Calculated properties

InGaZnO<sub>4</sub> in a low-density amorphous state at 5.53 g/cm³, O atom (bonded to 3 In and 1 Ga; 3.66 Å from the defect) at interstitial H (charge +1; as a hydroxyl; nearest metals In at 2.6 Å, In at 2.6 Å, In at 2.7 Å, Ga at 2.8 Å and Ga at 2.8 Å)
functional: HSE06 on r2SCAN geometries
remark: such values missed their lab check; a learned potential made the glass; includes a lasting rearrangement of the glass
¹⁷O quadrupolar coupling constant C_Q: -1.66 MHz